{"compound": "clean MgO(100) surface", "system": "surface Mg atom (bonded to 3 O, and to Cl of the adsorbate; 0.4 Å above the adsorbate-free surface's top heavy atom) beside the adsorbed product of the step TiCl4 → TiCl3* + Cl*, surface coverage 0.71 nm⁻²", "method": "PBEsol ΔSCF on r2SCAN+rVV10 geometries", "remark": "its lab check passed, but had no case like this; the product may have lower forms", "Mg 2p3/2 CLS relative to the substrate component [eV]": 0.50}
{"compound": "HfO2(-111) (monoclinic, fluorinated, F coverage 18.3 nm⁻²)", "system": "Mg atom (bonded to 6 C, and to F of the surface) of intact adsorbed MgCp2, surface coverage 0.76 nm⁻²", "method": "PBEsol ΔSCF on r2SCAN+rVV10 geometries", "remark": "not checked against measurements; the surface is metastable, as it has a lower form; partly dissociated, with a bond stretched by over 18%; a bond of the surface opens", "Mg 2p3/2 CLS relative to Mg with 10 C neighbors in gaseous Mg(C5H5)2 [eV]": 0.98}